1. Ni2FeGa [Fm-3m], (100)-oriented surface, terminated by a half-occupied layer of FeGa, with 2 Ni beneath: DFT-r2SCAN workfunction 4.07 eV
2. CrP4 [C2/c], (001)-oriented surface, terminated by 2 P, with Cr beneath: DFT-r2SCAN workfunction 4.93 eV
3. HfTiCu2Si4 [P4mm], (112)-oriented surface, Si-terminated, with HfSi2 beneath: DFT-r2SCAN workfunction 4.40 eV
4. Ru2NbIn [Fm-3m], (111) surface, ending in Ru over Nb: DFT-r2SCAN workfunction 4.34 eV
5. CeRhSi3 [I4mm], (101)-oriented surface, terminated by a half-occupied layer of Ce, with Si beneath: DFT-r2SCAN workfunction 2.85 eV
6. Sc4Ni3Zn [P4/mmm], (100)-oriented surface, Sc2Ni2-terminated, with Sc2NiZn beneath: DFT-r2SCAN workfunction 3.48 eV
7. TaGe2 [P6222], (10-10) surface, ending in half a plane of Ta over 2 Ge: DFT-r2SCAN workfunction 4.27 eV
8. PdN2Se [Cmcm], (010)-oriented surface, terminated by 2 N, with Se beneath: r2SCAN+rVV10 workfunction 5.21 eV
9. MgTi3Zn4 [Pmmm], (011) surface, ending in half a plane of MgZn over TiZn: DFT-r2SCAN workfunction 3.93 eV
10. CaBi2 [Cmcm], (110) surface, ending in Ca over Bi: r2SCAN+rVV10 workfunction 2.94 eV
11. Ta4FeP [P4/mcc], (001)-oriented surface, terminated by a half-occupied layer of FeP, with 4 Ta beneath: DFT-r2SCAN workfunction 4.35 eV
12. Zr3GaO [Cmcm], (100)-oriented surface, Zr3GaO-terminated, with Zr3GaO beneath: DFT-r2SCAN workfunction 3.23 eV